Simulation summary

Zr<sub>3</sub>GeSi (Cmmm)
functional: r2SCAN+rVV10
Drude plasma frequency for E ∥ a: 3.31 eV
ω<sub>p</sub>,b: 3.24 eV
Drude plasma frequency for E ∥ c: 3.72 eV
maximum plasma frequency over all directions: 3.72 eV

La<sub>3</sub>Ti<sub>4</sub>O<sub>12</sub> (Amm2)
functional: r2SCAN+rVV10
Drude plasma frequency for E ∥ a: 2.01 eV
ω<sub>p</sub>,b: 1.87 eV
Drude plasma frequency for E ∥ c: 2.32 eV
maximum plasma frequency over all directions: 2.32 eV

hexagonal BaTiS3 (P63/mmc)
functional: r2SCAN+rVV10
Drude plasma frequency for E ∥ a: 0.53 eV
ω<sub>p</sub>,b: 0.53 eV
Drude plasma frequency for E ∥ c: 0.60 eV
maximum plasma frequency over all directions: 0.60 eV

Ag2Zn3 (C2/m)
functional: r2SCAN+rVV10
Drude plasma frequency for E ∥ a: 7.90 eV
ω<sub>p</sub>,b: 8.37 eV
Drude plasma frequency for E ∥ c: 7.66 eV
maximum plasma frequency over all directions: 8.37 eV

Ta<sub>3</sub>Pd<sub>2</sub> (R-3m)
functional: r2SCAN+rVV10
Drude plasma frequency for E ∥ a: 6.46 eV
ω<sub>p</sub>,b: 6.46 eV
Drude plasma frequency for E ∥ c: 4.02 eV
maximum plasma frequency over all directions: 6.46 eV

TlIn<sub>4</sub> (I4/m)
functional: r2SCAN+rVV10
Drude plasma frequency for E ∥ a: 8.87 eV
ω<sub>p</sub>,b: 8.87 eV
Drude plasma frequency for E ∥ c: 8.80 eV
maximum plasma frequency over all directions: 8.87 eV

Au2InGa2 (P-3m1)
functional: r2SCAN+rVV10
Drude plasma frequency for E ∥ a: 8.13 eV
ω<sub>p</sub>,b: 8.13 eV
Drude plasma frequency for E ∥ c: 7.27 eV
maximum plasma frequency over all directions: 8.13 eV

LaTa<sub>2</sub>O<sub>6</sub> (C2/m)
functional: DFT (r2SCAN)
Drude plasma frequency for E ∥ a: 0.73 eV
ω<sub>p</sub>,b: 4.06 eV
Drude plasma frequency for E ∥ c: 0.31 eV

PbTaSe2 (P-6m2)
functional: r2SCAN+rVV10
Drude plasma frequency for E ∥ a: 4.62 eV
ω<sub>p</sub>,b: 4.62 eV
Drude plasma frequency for E ∥ c: 2.30 eV
maximum plasma frequency over all directions: 4.62 eV

Y<sub>4</sub>As<sub>3</sub>S (I4/mmm)
functional: r2SCAN+rVV10
Drude plasma frequency for E ∥ a: 3.92 eV
ω<sub>p</sub>,b: 3.92 eV
Drude plasma frequency for E ∥ c: 3.74 eV
maximum plasma frequency over all directions: 3.92 eV

Pd<sub>4</sub>Au<sub>3</sub>Ga (I4/mmm)
functional: r2SCAN+rVV10
Drude plasma frequency for E ∥ a: 4.05 eV
ω<sub>p</sub>,b: 4.05 eV
Drude plasma frequency for E ∥ c: 4.29 eV
maximum plasma frequency over all directions: 4.29 eV

Li3Ag2 (Cmcm)
functional: r2SCAN+rVV10
Drude plasma frequency for E ∥ a: 5.57 eV
ω<sub>p</sub>,b: 5.70 eV
Drude plasma frequency for E ∥ c: 6.20 eV
maximum plasma frequency over all directions: 6.20 eV

La<sub>5</sub>Sb<sub>4</sub>Te (Immm)
functional: r2SCAN+rVV10
Drude plasma frequency for E ∥ a: 2.69 eV
ω<sub>p</sub>,b: 2.88 eV
Drude plasma frequency for E ∥ c: 2.52 eV
maximum plasma frequency over all directions: 2.88 eV

Rh<sub>4</sub>In<sub>3</sub>Ga (P4/mmm)
functional: r2SCAN+rVV10
Drude plasma frequency for E ∥ a: 4.80 eV
ω<sub>p</sub>,b: 4.80 eV
Drude plasma frequency for E ∥ c: 5.34 eV
maximum plasma frequency over all directions: 5.34 eV

Cs<sub>3</sub>Te<sub>2</sub>Se<sub>2</sub> (P-1)
functional: r2SCAN+rVV10
Drude plasma frequency for E ∥ a: 3.65 eV
ω<sub>p</sub>,b: 1.03 eV
Drude plasma frequency for E ∥ c: 0.55 eV
maximum plasma frequency over all directions: 3.65 eV

MgTc (Pm-3m)
functional: r2SCAN+rVV10
Drude plasma frequency for E ∥ a: 6.34 eV
ω<sub>p</sub>,b: 6.34 eV
Drude plasma frequency for E ∥ c: 6.34 eV
maximum plasma frequency over all directions: 6.34 eV

Ba<sub>2</sub>Pd (Pnma)
functional: r2SCAN+rVV10
Drude plasma frequency for E ∥ a: 2.50 eV
ω<sub>p</sub>,b: 2.26 eV
Drude plasma frequency for E ∥ c: 1.57 eV
maximum plasma frequency over all directions: 2.50 eV

Pd3Bi2S2 (I213)
functional: r2SCAN+rVV10
Drude plasma frequency for E ∥ a: 3.44 eV
ω<sub>p</sub>,b: 3.44 eV
Drude plasma frequency for E ∥ c: 3.44 eV
maximum plasma frequency over all directions: 3.44 eV

KPb<sub>4</sub>S<sub>5</sub> (C2/m)
functional: r2SCAN+rVV10
Drude plasma frequency for E ∥ a: 1.41 eV
ω<sub>p</sub>,b: 2.28 eV
Drude plasma frequency for E ∥ c: 1.89 eV
maximum plasma frequency over all directions: 2.28 eV

Nb3C2 (R-3m)
functional: r2SCAN+rVV10
Drude plasma frequency for E ∥ a: 4.78 eV
ω<sub>p</sub>,b: 4.78 eV
Drude plasma frequency for E ∥ c: 5.76 eV
maximum plasma frequency over all directions: 5.76 eV

HfTaC2 (R-3m)
functional: r2SCAN+rVV10
Drude plasma frequency for E ∥ a: 6.32 eV
ω<sub>p</sub>,b: 6.32 eV
Drude plasma frequency for E ∥ c: 6.69 eV
maximum plasma frequency over all directions: 6.69 eV

Pt<sub>3</sub>Au<sub>2</sub> (R-3m)
functional: DFT (r2SCAN)
Drude plasma frequency for E ∥ a: 6.37 eV
ω<sub>p</sub>,b: 6.37 eV
Drude plasma frequency for E ∥ c: 4.54 eV

Sr<sub>5</sub>Nb<sub>5</sub>O<sub>17</sub> (Pnnm)
functional: DFT (r2SCAN)
Drude plasma frequency for E ∥ a: 0.38 eV
ω<sub>p</sub>,b: 0.14 eV
Drude plasma frequency for E ∥ c: 2.42 eV

Sc<sub>3</sub>S<sub>2</sub> (R-3m)
functional: r2SCAN+rVV10
Drude plasma frequency for E ∥ a: 2.58 eV
ω<sub>p</sub>,b: 2.58 eV
Drude plasma frequency for E ∥ c: 2.73 eV
maximum plasma frequency over all directions: 2.73 eV